{"formula": "MgLa3Y2", "sg": "P4/mmm", "case": "(110) surface, 10.3 Å film", "xc": "DFT-PBEsol", "surface energy [J/m2]": 0.91}
{"formula": "cadmium selenide(001) slab", "sg": "P42/mnm, no. 136", "case": "8.6 Å film", "xc": "Stillinger-Weber (force field)", "surface energy [J/m2]": 0.72}
{"formula": "Ca4SnP(101) slab", "sg": "P4/mmm, no. 123", "case": "4.1 Å film", "xc": "r2SCAN+SOC", "remark": "doubtful: it includes the strain energy of another functional's geometry", "surface energy [J/m2]": 0.54}
{"formula": "Li3NdBi2(10-10) slab", "sg": "P-3m1, no. 164", "case": "8.1 Å film", "xc": "DFT-PBEsol", "surface energy [J/m2]": 0.86}
{"formula": "BaPtZn3(010) slab", "sg": "Cmc21, no. 36", "case": "18.0 Å film", "xc": "DFT-r2SCAN", "remark": "doubtful: the cells may differ in a second way, such as a distortion that only some of them made, so their differences needn't come from the stated change", "surface energy [J/m2]": 0.56}
{"formula": "Co2PtNi", "sg": "I4/mmm", "case": "(100) surface, 3.6 Å film", "xc": "DFT-HSE06", "remark": "doubtful: it includes the strain energy of another functional's geometry", "surface energy [J/m2]": 1.74}
{"formula": "La4Y4Sc(100) slab", "sg": "I4/mmm, no. 139", "case": "10.6 Å film", "xc": "DFT-HSE06", "remark": "doubtful: it includes the strain energy of another functional's geometry", "surface energy [J/m2]": 0.97}
{"formula": "ZrRuCoGa(110) slab", "sg": "F-43m, no. 216", "case": "10.8 Å film", "xc": "DFT-r2SCAN", "surface energy [J/m2]": 2.19}